Simulation summary

Sc6Al2CN in I4/mmm, no. 139, germanium-on-aluminum substitution (Ge_Al), 1 in 6
functional: AM05
N(E) within ~0.4 eV of E_F: 0.389 states/eV per atom

LaYPd4Al2 in P-6m2, Cd substituting for Al, 1 in 8
functional: SCAN
N(E) within ~0.4 eV of E_F: 0.511 states/eV per atom

Ti6C2O in P42/mnm
functional: OFR2
N(E) within ~0.4 eV of E_F: 0.556 states/eV per atom

B20 PtAl in P213, In substituting for Pt, 1 in 16
functional: hybrid DFT (HSE06)
N(E) within ~0.4 eV of E_F: 0.151 states/eV per atom

BaAu8Cu4 in C2/m, no. 12
functional: N12
N(E) within ~0.4 eV of E_F: 0.252 states/eV per atom

Ti4ZnN3 in P63/mmc, no. 194, aluminum-on-zinc substitution (Al_Zn), 12.5% Al
functional: hybrid DFT (HSE06)
N(E) within ~0.4 eV of E_F: 0.331 states/eV per atom

Y2PdCuAl4 in Amm2, no. 38
functional: DFT (r2SCAN)
N(E) within ~0.4 eV of E_F: 0.306 states/eV per atom

Zr3Ir2NiZnAl2 in Cm, no. 8, tantalum-on-zirconium substitution (Ta_Zr) (site 1 of 2), 1 in 9
functional: DFT (LDA)
N(E) within ~0.4 eV of E_F: 0.555 states/eV per atom

Mg15Mn in P-6m2, no. 187
functional: DFT (r2SCAN)
N(E) within ~0.4 eV of E_F: 0.374 states/eV per atom
near-E_F spin polarization: -16.09 %
highest spin magnetic moment among all atomic sites: 4.110 μ_B

Sc2PAs in R-3m, no. 166, selenium-on-phosphorus substitution (Se_P), 1 in 13
functional: r2SCAN+rVV10+SOC
N(E) within ~0.4 eV of E_F: 0.124 states/eV per atom

ZrTaNb4N6 in P3m1, no. 156, neutral niobium vacancy (V_Nb) (site 2 of 4), 48-atom cell
functional: DFT (PBEsol)
N(E) within ~0.4 eV of E_F: 0.290 states/eV per atom

FeNi4Zn3 in P4/mmm, Ag substituting for Ni (next to 4 Fe, 4 Ni and 4 Zn), 25% Ag
functional: MS1
N(E) within ~0.4 eV of E_F: 0.448 states/eV per atom
near-E_F spin polarization: -28.17 %
total magnetic moment per cell: 3.439 μ_B
highest spin magnetic moment among all atomic sites: 3.002 μ_B